| Compound | Space group | Case | Theory | Remark | Result | measured |
|---|---|---|---|---|---|---|
| oxidation by aqueous H2O2 of the Si–Si bond in silicon modeled as a Si(OH)3–SiH3 cluster | - | stepwise oxidative pathway, 1 M etchant, 6 added explicit waters | ωB97M-V/SMD//B3LYP-D4 | this method missed its lab check | Gibbs free energy of association of the separated reactants into the reactant complex at 25 °C 14.5 kJ/mol; ΔG of the adduct intermediate with respect to the separate reactants at 25 °C 68.2 kJ/mol; TS2 free energy at 25 °C referenced to infinitely separated reactants (Si-O bond making, Si-Si and O-O bond breaking, 2 H transfers) 94.5 kJ/mol; Gibbs free energy change from the separated reactants to the product complex at 25 °C -537.9 kJ/mol | - |
| clean (001) surface of silicon with 2×1 periodicity | - | reaction SnH4(g) → SnH3* + H* (dissociative adsorption) at the two atoms of one dimer (bare Ge and bare Ge), 2.36 nm² supercell | r²SCAN+rVV10 | - | difference in zero-point energy between the transition state and the adsorbed state -0.01 eV; ZPE correction to the transition state energy, referenced to the separated reactants 0.02 eV; ZPE contribution to the adsorption energy of the precursor state before reaction 0.04 eV; zero-point energy correction to the reaction energy from the separated reactants to the product 0.06 eV | - |
| amorphous multicomponent oxide with In, Ga and Zn cations in a mole ratio of 3:1:2 | - | O atom (bonded to 4 In at 2.11 to 2.36 Å), defect-free, melt-quenched sample 6 | LAK on r²SCAN geometries | such values missed their lab check; a learned potential made the glass | ¹⁷O NMR quadrupolar coupling parameter C_Q 1.38 MHz | - |
| aqueous-phase attack of the HF2⁻ ion that cleaves the Si–N bond of Si(NH2)(OH)2-NHSiH3 (a cluster representing silicon nitride) | - | 3 additional explicit water molecules, 1 M etchant, associative mechanism | ωB97M-V/SMD//B3LYP-D4 | this method missed its lab check; probably overstates the barrier, as another protonated group would leave first; ωB97M-V's Si-N barriers are far below those from measured etch rates | gas-phase electronic contribution to the activation free energy at 25 °C 102.4 kJ/mol; implicit-solvent correction to the activation free energy at 25 °C -41.2 kJ/mol; zero-point correction to the Gibbs free energy barrier at 25 °C -4.0 kJ/mol; thermal enthalpy correction to ΔG‡ (excluding ZPE) at 25 °C -3.1 kJ/mol; −TΔS‡ at 25 °C 7.5 kJ/mol | - |
| MoO(NH2)Cl* decomposition to MoO(NH)Cl* + H* over Mo/N-terminated β-Mo2N(001) | - | - | harmonic transition-state theory on RPBE//rev-vdW-DF2 | - | base-10 logarithm of the forward reaction rate constant in s⁻¹ at 200 °C 0.5; base-10 logarithm of the forward reaction rate constant in s⁻¹ at 300 °C 2.8; base-10 logarithm of the forward reaction rate constant in s⁻¹ at 400 °C 4.3; log₁₀(k_−1/s⁻¹), reverse step, per site with θ = 1 for each reacting adsorbate, T = 300 °C 2.7 | - |
| wurtzite AlN co-doped with Zn (12.5% of cation sites) and Hf (12.5% of cation sites) | - | relaxed lattice parameters and positions (zero stress), one Al36Zn6Hf6N48 SQS, no configurational averaging | PBEsol | - | longitudinal bulk acoustic wave velocity along the c axis, open circuit 7.78 km s⁻¹ | - |
| interstitial H in amorphous InGaZnO4 | - | 168-atom sample no. 1 | HSE06 (relaxed in HSE06) + transition-state theory with r²SCAN prefactors | a learned potential made the glass; the activation energy is too high, to judge by measurements; the highest saddle's energy is only estimated | activation energy of diffusion for the defect in the +1 charge state, 100–400 °C 1.35 eV; common logarithm of the pre-exponential diffusion constant D₀ in cm² s⁻¹, charge state +1, 100 to 400 °C -0.1 | - |
| amorphous multicomponent oxide with In, Ga and Zn cations in a mole ratio of 10:1:1 | - | O atom (bonded to 3 In at 2.14 to 2.20 Å), defect-free, melt-quenched sample 1 | LAK on r²SCAN geometries | such values missed their lab check; a learned potential made the glass; the sign means little, as η is near 1 | ¹⁷O NMR quadrupolar coupling parameter C_Q -1.91 MHz | - |
| O-vacancy defect near the interface between Si4O5N2 and Si(001) | - | 4.7 Å into the amorphous Si4O5N2 from interface 1, total charge +1, reaction: among the atoms of Si-H-Si, a step that breaks Si-H and forms N-H | HSE06 | one path at one site in one model; a more direct path may be much lower; the products have a lower arrangement; not checked against measurements | E_a,rev 1.14 eV | - |
| reactant-complex minimum on the gas-phase potential energy surface for the addition MoOF4 + NH3 → Mo(NH2)(OH)F4 | - | spin multiplicity 1 | PW6B95-D3(BJ)//ωB97X-D3(BJ) | not checked against measurements | enthalpy change from the free reactants at 298 K -52.9 kJ/mol | - |
| transition state in the aqueous cleavage of the Si-C bond of Si(OH)3-CH=CH2 (a cluster model of a low-k film, as made or after a plasma) by water | - | 3 further explicit waters, in pure water, direct path with no adduct; at this point: Si-O forms, Si-C breaks and 4 H transfers | B3LYP-D4/C-PCM | - | Si–C_LG distance (LG: leaving group) 2.113 Å; magnitude of the imaginary wavenumber 1124 1/cm; Si-O distance (forming bond) 1.764 Å; entering group–reaction centre–leaving group angle 178 ° | - |
| mono-F-terminated Si(111), one F per top-layer Si | - | etch step (*Si)3SiF + H(g) → (*Si)2SiHF + *Si• (H• breaking the Si-Si back bond), 1.15 nm² supercell | transition-state theory on HSE06-D3(BJ)//r²SCAN+rVV10 with a ωB97M-V cluster correction | r2SCAN+rVV10 missed its lab check on barriers; semilocal DFT tends to lower or remove radicals' barriers; the saddle may be that of another motion | log10 r (r in s⁻¹ per free site) from the gas phase at 1 Torr, 25 °C 3.7; log10 r (r in s⁻¹ per free site) from the gas phase at 1 Torr, 250 °C 4.4; log10 r (r in s⁻¹ per free site) from the gas phase at 1 Torr, 600 °C 4.8 | - |
| surface reaction Al(CH3CH(CH3)O)I2(ads) → AlI2(ads) + CH3CH(CH3)O(ads) on the Al termination of Al3Ti(110) | - | - | rev-vdW-DF2 | this method missed its lab check | activation energy from the adsorbed reactant 0.80 eV; E_TS − E(gas-phase reactant) -2.13 eV | - |
| Si22C22O33H66 model of organosilicate glass (SiCOH) with a methyl-to-silicon ratio of 1 | - | one Ar atom, single-cell bottleneck, center-to-nearest-atom distance 2.17 Å in the pristine glass, closest approach 2.64 Å between Ar and H | rev-vdW-DF2 on r²SCAN+rVV10 geometries | not checked against measurements; the glass is a bond-switching model | E_TS − E_gas for permeation (TS: highest point of the easiest path through the glass, gas: free-gas reference state) 0.34 eV; overall diffusion barrier along the optimal minimum-energy path (MEP) through the glass, referenced to the lowest-energy site 0.52 eV | - |
| ion-pair production in the gas phase (e + H2SO4 → H⁺ + HOSO3⁻ + e) | - | parent molecule: sulfuric acid | r²SCAN-D4//ωB97X-D3(BJ) | not checked against measurements | reaction threshold energy from thermochemistry at 0 K 13.50 eV | - |
| gaseous CCl⁻ | - | triplet, anion of: chloromethylidyne radical | PBE0-D3(BJ)//ωB97X-D3(BJ) | the singlet is spin-contaminated, so the true gap is probably about twice this | triplet-to-singlet electronic energy change 0.34 eV | - |
| aqueous conversion of [GaCl3(H2O)] (tetrahedral, singlet) to [GaCl3(H2O)3] (octahedral, singlet) | - | any H2O consumed or released counted as liquid water | LC-ωPBE-D3(BJ)/SMD//B3LYP-D4 with no outer waters | not checked against measurements | standard Gibbs energy difference (products − reactants) at 25 °C 35.1 kJ/mol | - |
| gaseous InF3(OMe2) | - | name: (dimethyl ether)trifluoroindium | ωB97M-V//ωB97X-D3(BJ) | - | energy change on geometry relaxation after vertical ionization of the neutral (cation breaks into loosely associated fragments) -1.51 eV; negative of the anion's reorganization energy from the neutral geometry (anion fragments into a loose complex) -1.39 eV | - |
| dissociative electron attachment to gas-phase RuO2(OH)2 yielding O⁻ and RuO(OH)2 | - | - | ωB97M-V//ωB97X-D3(BJ) | not checked against measurements; unsure, as CCSD(T) disagrees; a ground state's spin is unsure | reaction threshold energy from thermochemistry at 0 K 2.33 eV | - |
| 3C-SiC | F-43m | interstitial Ti | HSE06 | a lower state may be missing; less sure for a partly filled d or f shell; this method missed its lab check | charge-state transition level (+/0) referenced to the VBM 2.11 eV; charge-state transition level (+/0) under the CBM 0.12 eV | - |
| vacuum-separated Hf0.5Zr0.5O2 (111) slab containing 5 cation planes and constructed from the nonpolar orthorhombic structure (space group Pbcn) | - | Miller indices referred to a 4.9 × 5.7 × 5.2 Å cell, alternating Hf and Zr planes, under +3% biaxial strain, clean surfaces | r²SCAN on r²SCAN+rVV10 geometries | not checked against measurements; it may have no barrier to the lower form; only metastable | γ_surf (mean of both faces, relative to the equally strained crystal) 1.4 J m⁻²; ΔE vs. unstrained bulk m-phase (P21/c) 601.3 meV per cation; vacuum-level shift on going from the negatively to the positively polarised face -0.09 eV | - |
| polar orthorhombic Hf0.5Zr0.5O2 (space group 29) with cation-site Sc at 6.25% and compensating O vacancies on 1.56% of the O sublattice | - | (111)-oriented film, ε = +1% (biaxial), one Hf15Zr15Sc2O63 special quasirandom structure, monodomain, x1 along the long cell axis, x3 along P referenced to fluorite | PBEsol | not checked against measurements | effective thin-film piezoelectric coefficient d33,f (substrate-clamped, along the surface normal) -0.72 pm/V | - |
| L12 Cu3Pd | Pm-3m | - | RPBE | - | length of lattice vector a 3.761 Å | a = 3.65 Å (L1_2) |
| bare Mo(110) | - | reaction C3H9Si* + H2 → C3H10Si + H* at a full inhibitor layer of chlorotrimethylsilane (bound by SiMe3Cl → SiC3H9* + Cl*; 2.0 per nm²), 1.54 nm² cell, gas at 10 Pa | transition-state theory on r²SCAN+rVV10 | this method missed its lab check on layers' densities and losses; a barrierless path may exist; the adsorbed product is no minimum; the products lie above the transition state; the saddle covers only an earlier part of the step | log10 of the net turnover frequency in s⁻¹ at 150 °C, neglecting competing reactions -5.4; log10 of the net turnover frequency in s⁻¹ at 250 °C, neglecting competing reactions -0.8; log10 of the net turnover frequency in s⁻¹ at 350 °C, neglecting competing reactions 1.8; log10 of the net turnover frequency in s⁻¹ at 450 °C, neglecting competing reactions 2.1 | - |
| interstitial H near the interface of amorphous HfO2 on amorphous SiO2 | - | 0.4 Å into the amorphous SiO2 from interface 2, bonded to 1 O at charge +1, bonded to 1 Si at charge -1, Fermi level at the VBM of amorphous HfO2, against H2 molecules | r2SCAN | one site in one model; the H stays a proton, with its electrons on the stack's own atoms; not checked against measurements | E_form(q = 0) 1.76 eV | - |
| orthorhombic (Pca2_1) Hf0.5Zr0.5O2(001) ferroelectric capacitor with W(110) electrodes at zero bias | - | 8 cation planes thick, ordered alloy, bcc W strained to fit the film, abrupt single-domain model, polarization counted from cubic fluorite, with 1 O added for each outermost cation at its top interface, polarized away from the top interface, planes counted from the interface that the polarization points away from | r²SCAN+rVV10 | not checked against measurements | mean cation Bader charge q_Bader in cation plane 1 2.66 e; mean cation Bader charge q_Bader in cation plane 2 2.67 e; mean cation Bader charge q_Bader in cation plane 3 2.67 e; mean cation Bader charge q_Bader in cation plane 4 2.67 e; mean cation Bader charge q_Bader in cation plane 5 2.67 e; mean cation Bader charge q_Bader in cation plane 6 2.67 e | - |
| non-crystalline In2O3 | - | H atom (of a hydroxyl; nearest O at 0.990 and 1.82 Å; its O has In at 2.20 Å (which has 5 O), In at 2.24 Å (6 O), In at 2.35 Å (6 O)) at interstitial H (charge -1; as a hydroxyl; nearest metals In at 2.6 Å, In at 2.7 Å, In at 2.8 Å, In at 2.9 Å and In at 3.0 Å) | HSE06 on r²SCAN geometries | such values missed their lab check, which had only other elements; a learned potential made the glass; metals trap two of the electrons, and in HSE06 such forms are almost never as stable as charge +1; includes a lasting rearrangement of the glass | C_Q(²H) 0.221 MHz; asymmetry parameter of the nuclear quadrupole interaction 0.05 | - |
| β-Ga2O3 | C2/m | P migration by the interstitial mechanism, path: the lowest for long-range travel along one line, charge +3 | HSE06 | not checked against measurements | minimum eigenvalue of ΔP_ij = P_ij(saddle) − ⟨P_ij(ground state)⟩, averaged over orientations, P being the elastic dipole tensor (positive for expansion) -16.9 eV; ΔP_2 (ΔP_1 ≤ ΔP_2 ≤ ΔP_3), principal values of the saddle-point elastic dipole minus the orientation-averaged ground-state dipole, positive = expansive -12.0 eV; largest eigenvalue of ΔP_ij = P_ij(saddle) − ⟨P_ij(ground state)⟩ averaged over orientations (positive for lattice expansion) -0.4 eV | - |
| bare AlN(10-10) surface | - | C atom (bonded to 3 H and C) of intact adsorbed EtSH, coverage 1.08 × 10¹⁴ cm⁻² | r²SCAN ΔSCF on r²SCAN+rVV10 geometries | its lab check passed, but had no case like this; at best metastable, as a reacted form is lower | C 1s XPS peak position on a binding-energy scale zeroed at the adsorbate-free surface's vacuum level and calibrated with one measured line 290.48 eV | - |
| amorphous Si3N4 functionalized with NH2 (4.3/nm²) and NH (4.3/nm²) | - | etch step (*N)Si(OH)3 + H2O(g) → *NH + Si(OH)4(g) (H2O breaking the last Si-N back bond; once the site has reacted with 2 H2O), initial d(Si-O) = 1.62, 1.64, 1.64 Å and d(Si-N) = 1.75 Å at the reacting Si, 1.75 Å bond broken, cell area 1.16 nm² | HSE06-D3(BJ)//r²SCAN+rVV10 | its edge-sharing tetrahedra may be unusually reactive; one patch of a glass that a learned potential made; one site of one small amorphous model; the surface is metastable, as it has a lower form | calculated HOMO–LUMO gap of the thin slab after the step (including surface states, any gaseous product removed) 4.46 eV; slab HOMO energy vs. vacuum after reaction, with any gas-phase product removed -5.30 eV; vacuum-aligned lowest unoccupied level of the product slab, free of gaseous products -0.84 eV | - |
| amorphous In-Ga-Zn oxide (In:Ga:Zn = 3:2:1) | - | O atom (bonded to 1 In, 1 Ga and 1 Zn; 2.73 Å from the defect) at an O vacancy holding two H (charge 0; as two H on metals; the missing O was bonded to 2 In and 1 Zn; nearest metals In at 2.0 Å, Zn at 2.3 Å, In at 2.4 Å, Ga at 2.8 Å and Ga at 3.4 Å) | LAK on r²SCAN geometries | such values missed their lab check; a learned potential made the glass | ¹⁷O NMR quadrupolar coupling parameter C_Q -3.43 MHz | - |
| pair of neutral Ge and Pb atoms in vacuum | - | lowest electronic state found, interaction energy divided by the bare nuclear Coulomb repulsion | scalar-relativistic r²SCAN | not checked against measurements; lacks spin-orbit coupling, which matters here | interatomic screening function at 1.1 Å separation 0.00396; interatomic screening function at 1.2 Å separation 0.00272; interatomic screening function at 1.3 Å separation 0.00187; interatomic screening function at 1.4 Å separation 0.00127; interatomic screening function at 1.5 Å separation 0.000858; interatomic screening function at 1.6 Å separation 0.000562 | - |